First-principles data

Q: What does BEEF-vdW (VASP) give for the O/Pt(111) adsorption system?
A: The adsorption energy of atomic oxygen at 1/4 monolayer coverage is -1.00 eV, the energy of adsorption of additional oxygen from 1/4 up to 1/2 monolayer coverage is -0.476 eV, the work function shift at 1/4 ML coverage is 0.22 eV and the ν$_{⊥}$(O) at 1/4 ML is 432 cm^-1.

Q: What does the mean of r2SCAN and BEEF-vdW give for O adsorbed on monolayer Ni on Co(0001)?
A: The adsorption energy of atomic oxygen at 1/4 monolayer coverage is -2.15 eV, the adsorption energy E$_{ads}$ of the O added between 1/2 and 1 ML is 0.286 eV, the work function shift at 1/4 ML coverage is 1.02 eV, the ν$_{⊥}$(O) at 1/4 ML is 496 cm^-1 and the layer inversion energy for the two outermost layers under adsorbed oxygen is -0.12 eV atom⁻¹.

Q: What does PET-MAD (a learned potential) give for oxygen on Os(0001) at +5% strain?
A: The adsorption energy of atomic oxygen at 1/4 monolayer coverage is -3.93 eV, the energy of adsorption of additional oxygen from 1/4 up to 1/2 monolayer coverage is -3.38 eV, the adsorption energy E$_{ads}$ of the O added between 1/2 and 1 ML is -2.75 eV and the ν$_{⊥}$(O) at 1/4 ML is 474 cm^-1.

Q: What does PET-MAD (a learned potential) give for oxygen on a monolayer of Ru on Ag on Pt(111) at +5% strain?
A: The adsorption energy of atomic oxygen at 1/4 monolayer coverage is -5.08 eV, the energy of adsorption of additional oxygen from 1/4 up to 1/2 monolayer coverage is -4.03 eV, the adsorption energy E$_{ads}$ of the O added between 1/2 and 1 ML is -3.35 eV and the ν$_{⊥}$(O) at 1/4 ML is 334 cm^-1.